Computed values

At the r2SCAN+rVV10 level, NaGe3SbTe5 in R3m shows a ΔEf of -0.23 eV/atom.

According to DFT (r2SCAN), cesium tin oxide (Cs2Sn2O3) in I2_13 has a density of 4.99 g cm⁻³, a decomposition energy ΔEd (compound minus competing phases) of 10 meV per atom and an atomisation energy per atom of 3.91 eV/atom. Experiment gives Cs2Sn2O3 (orthorhombic, Pnma) a density of 4.84 g/cm³.